DFT results

Q: What does DFT-PBE give for Mo$_{3}$NbO$_{8}$ (P2/m)?
A: The net magnetization is 0.57 μB/atom.

Task: estimate the DFT-PBEsol result for Co$_{2}$GeWO$_{7}$ (Cm).
Answer: net magnetization 0.55 μB/atom

Q: What does DFT-PBEsol give for CoPtPdNi (Pm) (ε$_{biax}$ = +0.5% in the (001) plane)?
A: The net magnetization is 0.83 μB/atom.

Q: What does MS2 give for MnPd$_{2}$As (Fm$\bar{3}$m)?
A: The net magnetization is 1.09 μB/atom.

Task: estimate the PBE+U result for MgFe3Si2O8 (C2/m).
Answer: net magnetization 0.00 μB/atom

Task: estimate the DFT (LDA) result for VPbAs2Cl2 (P2/m) (at 0.5 GPa).
Answer: net magnetization 0.10 μB/atom

Task: estimate the r²SCAN+rVV10 result for TaReS3Se (P3m1).
Answer: net magnetization 0.08 μB/atom

Q: What does WC give for Fe$_{4}$PtNi$_{2}$ (R$\bar{3}$m)?
A: The net magnetization is 1.85 μB/atom.

Task: estimate the DFT-PBEsol result for CoPd (P$\bar{6}$m2).
Answer: net magnetization 1.10 μB/atom
As measured, CoPd (Fm-3m) has a saturation moment per atom of 1.16 μB (extrapolated to 0 K and infinite field, magnetic induction).

Task: estimate the AM05 result for VHf$_{2}$NbO$_{8}$ (I$\bar{4}$) (keeping the AlHf$_{2}$NbO$_{8}$ lattice).
Answer: net magnetization 0.17 μB/atom

Task: estimate the DFT-PBEsol result for BaTiN2 (P-6m2, No. 187) (remark: doubtful: it relaxed to a cell whose proportions differ from the given one's by over 8%).
Answer: net magnetization 0.15 μB/atom

Q: What does DFT-PBE give for MoCrB4 (P6/mmm)?
A: The net magnetization is 0.00 μB/atom.

Q: What does DFT-r2SCAN give for NaTiSSe (Pmm2) (ε$_{biax}$ = +2% in the (001) plane)?
A: The net magnetization is 0.25 μB/atom.

Q: What does DFT-PBE give for MnFeNi (Cm) (-0.75% uniaxial strain along [010])?
A: The net magnetization is 0.00 μB/atom.

Task: estimate the DFT-PBEsol result for HfTi$_{2}$NbO$_{8}$ (Imm2).
Answer: net magnetization 0.05 μB/atom

Task: estimate the DFT-PBEsol result for Gd2O3 (P6/mmm).
Answer: net magnetization 2.80 μB/atom